{"compound": "RaAl2Te4", "space_group": "I422", "system": "Y substituting for Ra, 1 in 4", "method": "r2SCAN", "remark": "doubtful", "energy of substitution [eV]": 2.66}
{"compound": "YZrB4", "space_group": "P6/mmm", "system": "(11-20) surface, 6.4 Å film", "method": "SG4", "remark": "doubtful: it includes the strain energy of another functional's geometry", "E_surf [J m-2]": 3.20}
{"compound": "Heusler Co₂MnGa", "space_group": "Fm3̄m", "system": "Nb replacing Ga (Nb_{Ga}), 1 out of 8", "method": "PBEsol", "energy of substitution [eV]": 0.64}
{"compound": "Pt2Pd7", "space_group": "P-31m", "method": "EAM (force field)", "softest optical mode frequency at q = 0 (negative if unstable) [1/cm]": 73.58}
{"compound": "rhombohedral LuScB₂O₆", "space_group": "R3̄", "system": "neutral O vacancy (V_{O}), supercell size: 40 atoms, reference: pure elements", "method": "r2SCAN", "E_form [eV]": 6.90}
{"compound": "(100) tetragonal Cd₄FeOSe₄ surface", "space_group": "I4̄", "system": "4.5 Å thick film", "method": "LDA", "vacuum work function [eV]": 5.29}
{"compound": "rhombohedral GaS", "space_group": "R3̄m", "system": "Ir replacing Ga (Ir_{Ga}), 1 out of 14", "method": "r2SCAN+D3(BJ)", "total spin magnetic moment of the cell [Bohr magnetons]": 2, "largest single-site spin moment (m_max) [Bohr magnetons]": 0.898}
{"compound": "rhombohedral La₂MnNiO₆", "space_group": "R3̄", "experiment": "La2MnNiO6 (double perovskite): ordered moment 3 μB (ceramic, for Mn, neutron diffraction)", "method": "PBEsol", "largest single-site spin moment (m_max) [Bohr magnetons]": 2.647}